Simulation summary

With DFT-r2SCAN, we obtain for a (001)-oriented film of NdTe (neodymium monotelluride) (~10 Å thick, outermost Nd replaced by La) a magnetic moment per atom of 0.62 μB/atom.